KSr2NpCl8 [No. 10] by r2SCAN+U → saturation magnetization 0.12 T
NaGd(SO4)2·H2O [No. 154] by r2SCAN → saturation magnetization 0.47 T
NiRhO4 [No. 65] by r2SCAN+U → saturation magnetization 0.011 T, electron spin polarisation at εF -32 %
HfTi3Zn2 [No. 123] by r2SCAN → saturation magnetization 0.044 T, electron spin polarisation at εF 11 %
ScFeAl [No. 38] by r2SCAN → saturation magnetization 0.41 T, electron spin polarisation at εF -16 %
Ag7FeF12 [No. 148] by r2SCAN+U → saturation magnetization 0.12 T, electron spin polarisation at εF 99 %
Cs2AgPuI6 [No. 12] by r2SCAN+rVV10 → saturation magnetization 0.14 T
LaCo4B [No. 191] by r2SCAN → saturation magnetization 0.64 T, electron spin polarisation at εF -42 %; vs experiment: saturation moment per atom = 0.533 μB (CeCo4B type)